First-principles data

Q: What does r²SCAN+rVV10 give for In3 P1 S3 (P3m1, #156)?
A: The shear modulus is 20 GPa and the Young's modulus of elasticity is 54 GPa.